DFT (PBEsol) predicts that C3W2Zr2 (space group R3m) (-0.5% biaxial strain in the (0001) plane) has an average volume per atom of 12.4 Å³/atom.
DFT (PBE) gives AlO6Si2 (space group C222) a computed band gap Eg of 0.00 eV.
DFT (PBEsol) gives tetragonal PTO (space group P4mm) (+2% biaxial strain in the (001) plane, other dimensions held) a computed band gap Eg of 1.71 eV.
r2SCAN meta-GGA gives BrNZn2 (space group P3m1) (remark: doubtful: it includes the strain energy of another functional's geometry) a heat of formation of -0.31 eV/atom.
DFT (PBE) predicts that B2Cr6Sn5 (space group Amm2) has a unit cell dimension a of 5.441 Å, a b lattice parameter of 11.61 Å and a c-axis length of 6.684 Å.
DFT-LDA gives Co8NbTa3 (space group P3m1) a computed band gap Eg of 0.00 eV.
r2SCAN meta-GGA predicts that Cd3HgS4 (space group P3m1) has a heat of formation of -0.65 eV/atom.
DFT (PBE) gives NbSi8Ti4Zr3 (space group Pmm2) (+1.6% biaxial strain in the (010) plane) an average volume per atom of 16.3 Å³/atom.